First-principles data

[hybrid DFT (HSE06)] WTeO6 (R-3) (remark: doubtful: it includes the strain energy of another functional's geometry): enthalpy of mixing ΔH_mix from the R-3c end members TeO3 and WO3 = 1.128 meV atom⁻¹